Simulation summary

| formula | space group | system | functional | remark | E_f [eV per atom] |
|---|---|---|---|---|---|
| Ga₂Al₂P₃Sb | No. 156 | - | r²SCAN | - | -0.48 |
| Ca8Pd3Au3Zn2 | Fmm2 | - | MACE-MPA-0 (machine-learned potential) | - | -0.65 |
| V₂Sn₂S₅Se₃ | No. 8 | - | rVV10 | - | -0.57 |
| RhPt2Cu4Ni | I4/mmm | - | PBEsol | - | 0.00 |
| Cu₄Zn₂Sn₂SeS₃Te₄ | No. 8 | - | r²SCAN | - | -0.37 |
| NbSn₂S₆ | No. 162 | freestanding sheet, 1-layer slab | mBEEF | doubtful: it includes the strain energy of another functional's geometry | -0.57 |
| FeNbGe₂ | No. 129 | - | r²SCAN | - | -0.28 |
| hafnium germanate (HfGeO₄) | No. 141 | - | PBEsol | - | -2.70 |